Simulation summary

At the DFT-r2SCAN level, gamma-Nb4N3 in I4/mmm ([110], [001] shear strain component = +2.4%) shows a density of states within about 0.2 eV of the Fermi level of 0.372 states/eV per atom.